Calculated properties

When aluminum-site molybdenum (Mo$_{\mathrm{Al}}$) in sapphire (Al$_2$O$_3$) (neutral, 3 unpaired electrons, averaged over directions) is calculated with HSE06 (partly with r2SCAN force constants) + T-matrix and Boltzmann transport (remark: the same calculation in r2SCAN missed its lab check; leaves out scattering by the defect's spin or reorientation), the threshold defect concentration (lowering the lattice thermal conductivity at 300 K by 10%) is 3.4e+19 cm⁻³ and the threshold defect concentration (lowering the lattice thermal conductivity at 300 K by 50%) is 6.1e+20 cm⁻³.

We ran r2SCAN-D4//ωB97X-D3(BJ) on gaseous MgMe(OH) (name: hydroxo(methyl)magnesium) (remark: not checked against measurements) and found that its vertical ionization energy is 9.27 eV, its adiabatic ionization energy is 8.77 eV, its adiabatic electron affinity is 0.29 eV and its anion vertical detachment energy is 0.69 eV.

We ran HSE06 on r2SCAN+rVV10 geometries on cubic zinc-blende GaN with Si substituted on 12.5% of the cation sites and 4.17% of the cation sites left vacant for charge compensation (stress-free, one quasi-random Ga40Si6N48 cell) (remark: not checked against measurements) and found that its highest filled level relative to the wurtzite phase's (aligned at the anions) is -0.07 eV and its lowest empty level relative to the wurtzite phase's (aligned at the anions) is -0.13 eV.

We ran r2SCAN-D4//PBE0-D3(BJ) on the gas-phase reaction TeH(iBu) → Te + isobutane (remark: not checked against measurements; spin-orbit coupling is treated only roughly) and found that its reaction enthalpy at 298 K is 69.8 kJ/mol.

When the reaction Rh(CH2CHCHCH2)Cp(g) + 1/4 CH3CH2OH(g) → Rh(s) + CpH(g) + CH2CHCHCH2(g) + 1/4 CH2CO(g) is calculated with CCSD(T) with measured sublimation enthalpies, the reaction enthalpy at 298 K is 0.47 eV.

We ran r2SCAN+rVV10 on H2 adsorbed on a full inhibitor layer of bis(dimethylamino)dimethylsilane (bound by SiMe2(NMe2)2 + H* → SiC4H12N* + C2H7N; 1.4 per nm²) on Cu$_2$O(100) with 5.6 bridging OH/nm² (model of native copper oxide) (1.43 nm² cell) and found that its shortest distance from the molecule's H to the surface's O is 2.53 Å and its net Bader charge of the adsorbed molecule is -0.01 e.

We ran transition-state theory on ωB97M-V//PBE0-D3(BJ) on the gas-phase reaction RuCp(dmpd) + H2 → RuCpH + Hdmpd (dmpd: 2,4-dimethylpentadienyl) (remark: not checked against measurements; the saddle lies below the separated products; unsure, as CCSD(T) disagrees; oxidative addition wasn't searched) and found that its log10 of the rate per molecule in s⁻¹ under 100 Pa of the co-reactant (200 °C) is -17.4, its log10 of the rate per molecule in s⁻¹ under 100 Pa of the co-reactant (300 °C) is -13.5 and its log10 of the rate per molecule in s⁻¹ under 100 Pa of the co-reactant (400 °C) is -10.9.

When the gas-phase reaction Sc(OEt)3 → ScH(OEt)2 + MeCHO is calculated with transition-state theory on PBE0-D3(BJ) (remark: not checked against measurements; the saddle lies below the separated products), the log10 of the high-pressure rate constant in s⁻¹ (200 °C) is -9.4, the log10 of the high-pressure rate constant in s⁻¹ (300 °C) is -4.5 and the log10 of the high-pressure rate constant in s⁻¹ (400 °C) is -1.2.

We ran ωB97M-V//ωB97X-D3(BJ) on the gas-phase dissociation SiH2(OH2)⁻ (in loosely held pieces) → SiH(OH2)⁻ (as loosely held pieces) + H (remark: not checked against measurements) and found that its dissociation energy at 0 K is 3.19 eV.

When a recoiling C atom in C (space group Fd-3m) (bonded to 4 C, 184-atom cell at 0 K, kicked along [-1 -0.32 -0.49], 54° from pointing at a bonded neighbour, on a line that passes 0.4 Å from the C atom 2.9 Å ahead) is calculated with r2SCAN molecular dynamics (remark: not checked against measurements; run without spin, though a magnetic state lies lower), the energy stored in the relaxed damage (after a recoil of 42.8 eV) is 20.67 eV.

We ran HSE06-D3(BJ)//r2SCAN+rVV10 on the etch step (*Ge)2(*SiH)SiH + H2O2(g) → (*Ge)2SiH(OH) + *SiH(OH) (H2O2 breaking the Si-Si dimer bond; Ge in place of two of the site's Si neighbours) on Si(100)-(2×1), with one H on each dimer atom (1.18 nm² cell) (remark: r2SCAN+rVV10 missed its lab check on barriers; a higher saddle may lie on the way; a lower path may exist; its electronic state is in doubt; other bonds change too; the etchant has already bound at the start; the saddle covers only part of the step; the saddle may be that of another motion) and found that its reverse barrier is 5.98 eV.

We ran HSE06-D3(BJ)//r2SCAN+rVV10 on the reaction PH2* → PH* + H* (decomposition of an adsorbed fragment; the group's H moves to a surface Si atom that is two bonds from its site, and its P atom bonds to a surface Ge atom that is two bonds from its site) at the two atoms of one dimer (Si-PH2 and Si-H) on otherwise clean Si0.5Ge0.5(001)-2×1, strained to the lattice of Si (−2.0%) (2.36 nm² cell) (remark: r2SCAN+rVV10 missed its lab check on barriers; a state with two lone dangling bonds may have a lower, spin-polarized form; one random arrangement of the alloy; the reference surface relaxed to a lower form) and found that its activation barrier is 1.07 eV and its reverse barrier is 0.82 eV.

We ran PBEsol on rock salt Al0.75Sc0.25N with Si on 6.25% of the cation sites and compensating vacancies on 2.08% of the cation sites (stress-free, one quasi-random Al32Sc12Si3N48 cell) (remark: not checked against measurements) and found that its lattice constant a is 4.163 Å.

When the gas-phase reaction Lu(OiPr)3 → LuH(OiPr)2 + Me2CO is calculated with PBE0-D3(BJ), the magnitude of the transition state's imaginary frequency is 125 cm-1, the C-H distance in the transition state (breaking bond) is 2.512 Å, the Lu-O distance in the transition state (breaking bond) is 2.246 Å and the Lu-H distance in the transition state (forming bond) is 2.000 Å.

We ran LDA on anatase-type TiO$_2$ with Zr occupying 1 of the Ti sites in 8 formula units ((101) film at +2% biaxial strain, space group P1, the ideal anatase cell's axes, single domain at 0 K and fixed strain) (remark: the same calculation in r2SCAN+rVV10 missed its lab check; the cell is polar, so this may be a frozen ferroelectric's response) and found that its mean static permittivity is 69.4, its static permittivity normal to the film is 46.1, its static permittivity along a is 51.9, its static permittivity along b is 127 and its static permittivity along c is 29.1.

When an In atom (bonded to 5 O and 1 H; to 5 O without the defect; 2.10 Å from the defect) at interstitial H (charge -1; as H on metal; nearest metals Zn at 1.7 Å, In at 2.1 Å, Zn at 2.9 Å, Ga at 3.0 Å and In at 3.2 Å) in InGaZnO$_4$ in the amorphous phase is calculated with HSE06 on r2SCAN geometries (remark: such values missed their lab check, which had only other elements; a learned potential made the glass; usually not the lowest form at this charge; includes a lasting rearrangement of the glass; the sign means little, as η is near 1), the quadrupole coupling C_Q of ¹¹⁵In is -173 MHz.